Computed values

An In atom (neighbours O at 2.06, 2.07, 2.10, 2.15 and 2.16 Å; nearest metal Zn at 3.00 Å; 4.77 Å from the defect) at an O vacancy (charge +1; the missing O was bonded to 1 In and 2 Ga; nearest metals Ga at 1.8 Å, In at 2.3 Å, Ga at 3.0 Å, Zn at 3.1 Å and Ga at 3.4 Å) in amorphous indium gallium zinc oxide with an atomic ratio of In:Ga:Zn = 1:1:2 was studied in r²SCAN (remark: a learned potential made the glass; it may ionize in a larger cell; this form is never the stable one in HSE06), where its s-projected atomic spin population (PAW sphere) equals 0.012 electrons, its p component of the local spin magnetization in the PAW sphere equals 0.005 electrons and its nd↑ − nd↓ in the atom's PAW sphere equals 0.002 electrons.
the dissociation of [Ni(OH)2(H2O)4]⁺ into [Ni(OH)3(H2O)3] and H⁺ in aqueous solution was studied in LC-ωPBE-D3(BJ)/SMD//B3LYP-D4 with no outer waters and a literature proton hydration energy (remark: the same calculation in ωB97M-V/SMD missed its lab check; the method's mean absolute error on like measurements is 4.1 log units), where its negative base-10 logarithm of the acid dissociation constant at 25 °C equals 6.3.
The reaction Al(CF3COO)2* + CF3COOH(g) → Al(CF3COO)3* + H* (on O) at a top Al atom (originally bonded to 3 O) on bare amorphous Al2O3 (1.11 nm² cell) was studied in ωB97M-V//r2SCAN+rVV10 (remark: not checked against measurements; crowded by its periodic images; one patch of a glass that a learned potential made), where its reaction energy for uptake of the ligand equals -1.87 eV.
Within r²SCAN, an In atom (with a share of the trapped electrons; neighbours O at 2.14, 2.15, 2.31 and 2.33 Å; nearest metal In at 3.04 Å; 2.55 Å from the defect) at interstitial H (charge -1; as a hydroxyl; nearest metals In at 2.5 Å, In at 2.6 Å, In at 2.7 Å, Zn at 2.8 Å and In at 2.8 Å) in amorphous indium gallium zinc oxide with an atomic ratio of In:Ga:Zn = 3:1:1 (remark: not checked against measurements; a learned potential made the glass; metals trap two of the electrons, and in HSE06 such forms are almost never as stable as charge +1; includes a lasting rearrangement of the glass; without the cell's charged background, about 0.2 eV higher per unit of positive charge; with the core hole its sign may differ) is found to have an initial-state contribution to the In 1s binding energy shift from the average over In atoms in the defect-free film of 0.25 eV and an initial-state contribution to the In 1s binding energy shift, referenced to the same atom with no defect present of 0.28 eV.
Within r2SCAN-D4//ωB97X-D3(BJ), the gas-phase ion-pair formation e⁻ + nacnac → CH3NCCHC(CH3)NCH3⁺ + CH3⁻ + e⁻ (parent molecule: the neutral radical of the N,N'-dimethyl-2,4-pentanediiminato ligand) (remark: not checked against measurements) is found to have a 0 K thermochemical threshold energy of 8.94 eV.
Within rev-vdW-DF2, AlH2(CH3) adsorbed on Al-terminated RuAl(100) (remark: this method missed its lab check on binding energies) is found to have a harmonic Gibbs free energy of adsorption at 10 Pa and 200 °C of -1.03 eV, a harmonic Gibbs free energy of adsorption at 10 Pa and 300 °C of -0.76 eV and a harmonic Gibbs free energy of adsorption at 10 Pa and 400 °C of -0.49 eV.
The reaction Sc-O + H2O → Sc-OH + H-O of one molecule with one Sc-O bond in amorphous Sc2O3 (at one 2.02 Å bond picked for a low transition state, with the attacked Sc bonded to 6 O, and the leaving O to 3 Sc at angles of 98° and 123° to the bond, in the product) was studied in r2SCAN+rVV10 (remark: a learned potential made the glass; other bonds change too; the attacked bond doesn't fully break), where its net atomic charge on the attacked Sc (Bader) equals 2.06 e, its partial charge (Bader) on the leaving O equals -1.35 e, its Bader effective charge of the O atom originating from the molecule equals -1.34 e and its Bader charge of the transferred hydrogen equals 0.63 e.
One impact of a neutral 35 eV Ar atom on fluorinated monoclinic HfO2(-111), with 18.3 F per nm² (incident along the normal, on a line that passes 1.14 Å from F 1.0 Å above the top and 1.30 Å from Hf 0.5 Å below the top, slab at 0 K, depths below the host's highest atom, negative above it) was studied in r2SCAN molecular dynamics (remark: one trajectory, not a mean), where its projectile KE after 29 fs equals 14.30 eV, its projectile KE after 39.8 fs equals 6.37 eV, its projectile KE after 78.3 fs equals 3.10 eV, its projectile KE after 107.6 fs equals 4.55 eV, its projectile KE after 121.3 fs equals 4.79 eV and its projectile KE after 148.2 fs equals 4.80 eV.